Within a relaxation time of 10 fs in r2SCAN, TiTl2Cl6 (Fm-3m, no. 225) (temperature: 600, doping: 21) is found to have a peak power factor with electrons at 600 K for 10 fs of 32.4 μW/(cm K²) and a peak power factor with holes at 600 K for 10 fs of 54.4 μW/(cm K²).